DFT results

[r2SCAN] Pd4Ni in I4/mmm: bulk modulus = 186 GPa
[r2SCAN] ordered AlAs0.25Sb0.75 in #25 (remark: doubtful): directionally averaged hole effective mass (harmonic mean) = 0.222 m_0
[TASK] Cu3VS3Se in #160: average electron effective mass = 2.00 m_0
[PBEsol] Ag2ZnSiS4 in I-4, -0.8% uniaxial strain along [110] (remark: without LO-TO splitting): maximum zone-center phonon frequency (no LO-TO splitting) = 487 1/cm
[r2SCAN] Li2CrOF5 in #8 (remark: without LO-TO splitting): maximum zone-center phonon frequency (no LO-TO splitting) = 1053 1/cm
[PBEsol] Pb3GeS4 in #38: formation energy from the elements = -0.46 eV/atom
[HSE06] CsKMnF2Cl4 in I-4m2: cell volume per atom = 27.0 Å3/atom
[AM05] Cu2CdSnSeTe3 in #8, -1.5% axial strain in the [010] direction: N(E) within ~0.2 eV of EF = 0.063 states/eV per atom